N2H4 adsorbed on Rh(111) precovered with 1.9 (MeCp) per nm², 1.57 nm² cell
functional: optB88-vdW//rev-vdW-DF2
remark: the same calculation in rev-vdW-DF2 missed its lab check on clean surfaces; the clean surface's cell may differ in width
shift in adsorption energy vs. the clean surface (positive if weaker): 0.35 eV

Al(CH3)3 adsorbed on Ru(10-15) precovered with 2.4 Me-amd per nm², 1.69 nm² cell, Me-amd: N,N'-dimethylacetamidinate
functional: r2SCAN+rVV10//rev-vdW-DF2
remark: the same calculation in rev-vdW-DF2 missed its lab check on clean surfaces; an adsorbed state may be short-lived; it may split as it lands; the clean surface was searched harder than the layer; the clean surface's cell may differ in width
shift in adsorption energy vs. the clean surface (positive if weaker): 0.60 eV